Simulation summary

[r²SCAN+SOC] bcc Au (remark: doubtful: it includes the strain energy of another functional's geometry): energy relative to the fcc structure = 24.59 meV/atom
[MEAM (force field)] hcp Pb in P63/mmc, started as hcp: energy relative to the fcc structure = 2.83 meV/atom